Calculated properties

Crystal	Case	Method	Cd-S Wiberg bond order (bond to the leaving group)	Intrinsic atomic orbital charge on the central Cd [e]	Intrinsic atomic orbital charge on the leaving S [e]
the first intermediate in the aqueous oxidation of the Cd-S bond of Cd(OH)(H2O)2-SH (a cluster model of CdS) by Br2	3 further explicit waters, etchant at 1 mol/L, multistep oxidation; at this point: with the bond whole and no new group other than water on the metal	ωB97M-V/SMD//B3LYP-D4	0.15	1.54	-0.23